Calculated properties

## rock-salt SnSb in Fm-3m, +1% uniaxial strain along [001]
SCAN results
DOS within ~0.2 eV of EF: 0.445 states/eV per atom
average Fermi velocity: 14.00 10⁵ m/s
energy relative to the unstrained structure: 1.204 meV/atom
applied uniaxial stress (σ > 0 for tension): 1.325 GPa

## Co5Cu in P-62m, +1.2% axial strain in the [1-100] direction
WC results
DOS within ~0.2 eV of EF: 0.740 states/eV per atom
spin polarisation in the vicinity of the Fermi level: -57.83 %
maximum local spin moment: 1.646 μ_B

## IrRhCu6 in P-6m2
r2SCAN results
DOS within ~0.2 eV of EF: 0.821 states/eV per atom

## PdAu6CoIn2 in P3m1
PBE results
remark: not the ground state; doubtful
DOS within ~0.2 eV of EF: 0.702 states/eV per atom

## TiPd2Zn in Fm-3m
optB88-vdW results
DOS within ~0.2 eV of EF: 0.787 states/eV per atom
average Fermi velocity: 3.612 10⁵ m/s

## Mn2FePtPd4 in Pmm2, on the lattice of Mn2FePtNi4
PBEsol results
DOS within ~0.2 eV of EF: 1.033 states/eV per atom
spin polarisation in the vicinity of the Fermi level: 40.81 %
maximum local spin moment: 3.212 μ_B

## AgC6 in P6/mmm
PW91 results
DOS within ~0.2 eV of EF: 0.129 states/eV per atom

## Li2CdSnGe2 in R3m
PBE results
DOS within ~0.2 eV of EF: 0.184 states/eV per atom

## PtPd3Ge4 in Pm, (001) in-plane biaxial strain of -3%, no out-of-plane cell relaxation
PBEsol results
DOS within ~0.2 eV of EF: 0.287 states/eV per atom
energy relative to the unstrained structure: 33.03 meV/atom
average in-plane stress (σxx + σyy)/2 (tensile > 0): -11.73 GPa

## AuAg3 in Cmmm, +3% axial strain in the [001] direction
WC results
DOS within ~0.2 eV of EF: 0.282 states/eV per atom

## TiCoCuAl in P4mm
PBEsol results
DOS within ~0.2 eV of EF: 0.728 states/eV per atom
average Fermi velocity: 2.831 10⁵ m/s

## PdHgPb4 in I422
revPBE results
DOS within ~0.2 eV of EF: 0.416 states/eV per atom

## CuZr in Pm-3m, biaxial ε∥ = +1%, (111) plane
PBEsol results
DOS within ~0.2 eV of EF: 1.360 states/eV per atom
average Fermi velocity: 3.018 10⁵ m/s
energy relative to the unstrained structure: 1.831 meV/atom
average in-plane stress (σxx + σyy)/2 (tensile > 0): 1.865 GPa

## ordered Ti0.5Hf0.5Si0.5Ge0.5 in Pmmm, lattice fixed to that of TiNbSiGe
WC results
DOS within ~0.2 eV of EF: 0.538 states/eV per atom

## CrSe in P63mc
LDA results
DOS within ~0.2 eV of EF: 0.723 states/eV per atom
average Fermi velocity: 2.991 10⁵ m/s
spin polarisation in the vicinity of the Fermi level: 100 %
maximum local spin moment: 4.123 μ_B
lab value: CrSe (phase not stated): ordered moment 2.9 μB (for Cr, in the basal plane, only the component perpendicular to c; non-collinear umbrella structure, total moment is larger, neutron diffraction)

## SnSTe, ultrathin sheet
PBE results
DOS within ~0.2 eV of EF: 0.204 states/eV per atom